We ran r2SCAN+rVV10 on Cs₂SnBr₅Cl in I4mm and found that its electric field gradient (EFG) Vzz at cesium nuclei is 0.79 ×10²¹ V/m², its asymmetry parameter η of the Cs EFG tensor is 0.03, its magnitude of CQ(Cs) is 0.065 MHz, its highest ν_NQR(Cs) is 0.014 MHz, its electric field gradient (EFG) Vzz at tin nuclei is 0.25 ×10²¹ V/m² and its asymmetry parameter η of the Sn EFG tensor is 0.00.
When ThPu₂O₆ in P3̄m1 is calculated with r2SCAN+U, the largest local spin moment inside an integration sphere is 3.67 Bohr magnetons.
When Ba₂MnF₆ in I4/mmm is calculated with r2SCAN+U shifted to the HSE06 gap, the refractive index perpendicular to the c axis at 589 nm is 1.58 and the refractive index at 589 nm for light polarized along c is 1.57.
We ran r2SCAN+rVV10 on KAgUTe3 in Cmcm and found that its unsigned on-site spin magnetic moment (U, w/ SOC) is 2.03 Bohr magnetons.
We ran r2SCAN on TaNb₂Sn in P4/mmm and found that its minimum Ta–Nb interatomic distance is 2.88 Å and its minimum Nb–Sn interatomic distance is 2.94 Å.
When SrCu₄P₃ in P4/mmm is calculated with r2SCAN, the L* value is 65, the a* coordinate in CIELAB color space is 1, the CIELAB b* is -11 and the CIELAB chroma C* is 11.
We ran r2SCAN on La₄NiTe in P2₁/m and found that its plasma frequency ωp is 1.55 eV, its root-mean-square Fermi velocity is 1.96 ×10⁵ m/s, its λ × ρ0 is 43.1 ×10⁻¹⁶ Ω m², its lowest plasma frequency ωp is 1.12 eV, its maximum Drude plasma frequency is 1.95 eV and its ρ × λ (best axis) is 28.9 ×10⁻¹⁶ Ω m².
We ran r2SCAN on Hf₂Ni₃Si in P6₃/mmc (remark: metallic, and in good metals electrons carry most of the heat) and found that its Pugh ratio (K/G) is 1.92, its longitudinal wave velocity is 5.35 km s⁻¹, its transverse elastic wave velocity vt is 2.96 km s⁻¹, its mean acoustic wave velocity is 3.30 km s⁻¹, its Debye temperature is 411 K and its amorphous limit of the lattice thermal conductivity is 1.1 W/mK.
When HfTiCl₆ in P3̄1c is calculated with r2SCAN+U+rVV10, the energy above the convex hull is 0.0 meV/atom, the density is 3.64 g/cc and the DFT+SOC formation energy is -2.020 eV per atom.
When In2Sn in Fm-3m is calculated with r2SCAN, the plasma frequency ωp is 4.61 eV, the root-mean-square Fermi velocity is 10.4 ×10⁵ m/s and the λ × ρ0 is 26.9 ×10⁻¹⁶ Ω m².
When LaPr2N3 in Immm is calculated with r2SCAN, the electron band mass is 0.15 mₑ.
We ran r2SCAN on Bi₆VO₁₂ in R3̄ and found that its bulk modulus is 86 GPa.
We ran r2SCAN on K3Zn2SnF9 in P-3m1 and found that its minimum Zn–F interatomic distance is 2.00 Å, its minimum Sn–F interatomic distance is 2.33 Å and its minimum K–F interatomic distance is 2.78 Å.
We ran r2SCAN on ZrAl2Si in I4/mmm (remark: metallic, and in good metals electrons carry most of the heat) and found that its electronic contribution to the thermal conductivity (WF law, PBEsol, 300 K) is 28 W/mK, its Pugh ratio (K/G) is 1.51, its longitudinal wave velocity is 7.17 km s⁻¹, its transverse elastic wave velocity vt is 4.25 km s⁻¹, its mean acoustic wave velocity is 4.71 km s⁻¹, its Debye temperature is 549 K and its amorphous limit of the lattice thermal conductivity is 1.3 W/mK.
When LiEuBS₃ in Pnma is calculated with r2SCAN, the electric field gradient (EFG) Vzz at lithium nuclei is 0.155 ×10²¹ V/m², the asymmetry parameter η of the Li EFG tensor is 0.88, the magnitude of CQ(Li) is 0.150 MHz, the highest ν_NQR(Li) is 0.084 MHz, the electric field gradient (EFG) Vzz at europium nuclei is -3.43 ×10²¹ V/m² and the asymmetry parameter η of the Eu EFG tensor is 0.54.
When C₂H₅KN₃O₄PS in P1̄ is calculated with r2SCAN+rVV10, the formation energy per atom is -1.0 eV per atom.
When Si(CN₂)₂ in Pn3̄m is calculated with r2SCAN, the DOS effective mass md* of the conduction band is 6.2 mₑ, the 300 K effective density of conduction-band states NC is 3.9e+20 per cm³, the energy offset of the second conduction band from the first is 0.00 eV, the mh is 1.1 mₑ, the density of states effective mass of holes is 7.0 mₑ and the effective DOS Nv (T = 300 K) is 4.7e+20 per cm³.
We ran r2SCAN on Zn₄AsNBr₂ in I4̄ and found that its formation energy per atom is -0.5 eV per atom.
We ran r2SCAN+U on TlCrPuO₆ in P3̄1c and found that its number of electrons in occupied 6s states per Tl atom is 0.8, its occupied Tl 6s band center relative to the valence band maximum is -6.24 eV, its number of electrons in occupied 6p states per Tl atom is 0.6, its occupied Tl 6p band center relative to the valence band maximum is -4.26 eV, its number of electrons in occupied 3d states per Cr atom is 4.1 and its occupied Cr 3d band center relative to the valence band maximum is -2.52 eV.
We ran r2SCAN on Mg4Rh7Ge6 in Im-3m and found that its number of electrons in occupied 4d states per Rh atom is 8.5, its EF-referenced center of mass of the occupied Rh 4d partial DOS is -2.42 eV, its number of electrons in occupied 4s states per Ge atom is 1.5, its EF-referenced center of mass of the occupied Ge 4s partial DOS is -8.86 eV, its number of electrons in occupied 4p states per Ge atom is 3.0 and its EF-referenced center of mass of the occupied Ge 4p partial DOS is -3.38 eV.
We ran r2SCAN on CaY₂ in Cmcm and found that its cell volume per atom is 36 Å³ per atom.
We ran HSE06 on TlAgSO₄ in P6₃ and found that its calculated minimum direct band gap is 4.76 eV, its bandgap calculated with spin–orbit coupling (SOC) is 4.58 eV and its calculated lowest direct bandgap including spin-orbit interaction is 4.59 eV.
When BaP₃NO₁₁ in P2₁/c is calculated with r2SCAN, the electron effective mass along [100] is 45 mₑ.
When SrY₄In₅ in P4/mmm is calculated with r2SCAN, the imaginary part of the dielectric constant due to interband transitions at 0.5 eV is 42, the imaginary part of the dielectric constant due to interband transitions at 0.75 eV is 28, the imaginary part of the dielectric constant due to interband transitions at 1 eV is 34, the imaginary part of the dielectric constant due to interband transitions at 1.25 eV is 36, the imaginary part of the dielectric constant due to interband transitions at 1.5 eV is 28 and the imaginary part of the dielectric constant due to interband transitions at 2 eV is 23.